Computed values

Ba$_{6}$NiCu (P$\bar{3}$1c, No. 163), Co-for-Ni substitution, 1 in 4 by r2SCAN+rVV10 -> DOS near E$_{F}$ (about ±0.4 eV) 0.926 states/eV per atom
MoIr2 (Pnma), Ag substituting for Ir (site 2 of 2), 1 in 16 by r2SCAN meta-GGA -> DOS near E$_{F}$ (about ±0.4 eV) 0.598 states/eV per atom
Zr$_{5}$Cu$_{3}$ (P4/mmm, No. 123), neutral missing Zr atom (site 1 of 3), 32-atom cell by GGA-PBEsol -> DOS near E$_{F}$ (about ±0.4 eV) 0.856 states/eV per atom
Ti3Ni2Au3 (P-62m) by optB88-vdW (remark: doubtful: the average over energy may be far from the value at the Fermi level itself, and can even change the other way) -> DOS near E$_{F}$ (about ±0.4 eV) 0.956 states/eV per atom
Ni2Se3 (R-3c) by GGA-PBEsol -> DOS near E$_{F}$ (about ±0.4 eV) 0.586 states/eV per atom
Au4Ag2Li2Cd (C2/m) by r2SCAN+D4+SOC -> DOS near E$_{F}$ (about ±0.4 eV) 0.256 states/eV per atom
SrNi3 (R-3m) by r2SCAN meta-GGA -> DOS near E$_{F}$ (about ±0.4 eV) 0.863 states/eV per atom, spin polarization around the Fermi energy -53.19 %, highest spin magnetic moment among all atomic sites 0.494 μ_B
FeNi5P (P4/mmm) by r2SCAN meta-GGA -> DOS near E$_{F}$ (about ±0.4 eV) 0.484 states/eV per atom, spin polarization around the Fermi energy -31.12 %, highest spin magnetic moment among all atomic sites 3.360 μ_B
TaNbSi (Fmmm, No. 69) by GGA-PBEsol -> DOS near E$_{F}$ (about ±0.4 eV) 0.652 states/eV per atom
BaMoF$_{6}$ (R$\bar{3}$, No. 148), Cr-for-Mo substitution, 1 in 4 by HSE06 hybrid DFT -> DOS near E$_{F}$ (about ±0.4 eV) 0.199 states/eV per atom, spin polarization around the Fermi energy 100 %, net μ$_{spin}$ per cell 8 μ_B, highest spin magnetic moment among all atomic sites 2.479 μ_B
AgAuSn (F$\bar{4}$3m, No. 216), neutral Sn self-interstitial, 24-atom cell by r2SCAN+SOC -> DOS near E$_{F}$ (about ±0.4 eV) 0.333 states/eV per atom
HfWTi2O8 (P-4m2), Nb substituting for W, 1 in 4 by HSE06 hybrid DFT -> DOS near E$_{F}$ (about ±0.4 eV) 0.160 states/eV per atom
ZrAgSn2 (P4/mmm) by MS-PBEl -> DOS near E$_{F}$ (about ±0.4 eV) 0.489 states/eV per atom
BaPd$_{2}$Cu$_{3}$ (P6/mmm, No. 191) by optB88-vdW -> DOS near E$_{F}$ (about ±0.4 eV) 0.312 states/eV per atom
MoB (C2/c), Zr substituting for Mo, 1 in 14 by r2SCAN meta-GGA -> DOS near E$_{F}$ (about ±0.4 eV) 0.403 states/eV per atom
AuTeH (P-1), neutral Te vacancy, 36-atom cell by HSE06+D3(BJ) -> DOS near E$_{F}$ (about ±0.4 eV) 0.099 states/eV per atom
ordered Zr$_{1.5}$Ti$_{0.5}$MoN$_{3}$ (P$\bar{1}$, No. 2) by GGA-PBEsol -> DOS near E$_{F}$ (about ±0.4 eV) 0.421 states/eV per atom
HfCo3Al2 (P-3m1), Ga substituting for Co (next to 4 Al and 4 Hf), 1 in 18 by HSE06 hybrid DFT -> DOS near E$_{F}$ (about ±0.4 eV) 0.268 states/eV per atom, spin polarization around the Fermi energy 4.24 %, net μ$_{spin}$ per cell 12.33 μ_B, highest spin magnetic moment among all atomic sites 1.325 μ_B
Ba$_{5}$Sr$_{2}$Ca$_{5}$ (C2/m, No. 12) by GGA-PBEsol -> DOS near E$_{F}$ (about ±0.4 eV) 1.400 states/eV per atom
TaNb6Ru7 (P-1), W substituting for Nb (8-fold site), 1 in 12 by HSEsol -> DOS near E$_{F}$ (about ±0.4 eV) 0.310 states/eV per atom
LaCoBC (P4/nmm, No. 129), neutral C self-interstitial, 32-atom cell by r2SCAN meta-GGA -> DOS near E$_{F}$ (about ±0.4 eV) 0.561 states/eV per atom, spin polarization around the Fermi energy -54.79 %, net μ$_{spin}$ per cell 6.167 μ_B, highest spin magnetic moment among all atomic sites 0.996 μ_B
Sr$_{2}$TiTaO$_{6}$ (Fm$\bar{3}$m, No. 225), Sc-for-Sr substitution, 1 in 8 by HSE06 hybrid DFT (remark: doubtful: the cell's symmetry or starting geometry may have kept it from a lower structure) -> DOS near E$_{F}$ (about ±0.4 eV) 0.295 states/eV per atom
MgNiIn (Pnma) by GGA-PBEsol -> DOS near E$_{F}$ (about ±0.4 eV) 0.483 states/eV per atom, Voigt–Reuss–Hill shear modulus 31.73 GPa, aggregate Young's modulus Y (VRH) 83.02 GPa, ν$_{VRH}$ 0.308, longitudinal wave velocity of the polycrystalline aggregate 4.388 km/s, v$_{t}$ (polycrystal) 2.311 km/s
Zr$_{7}$C$_{3}$N$_{4}$ (C2/m, No. 12) by r2SCAN+SOC -> DOS near E$_{F}$ (about ±0.4 eV) 0.252 states/eV per atom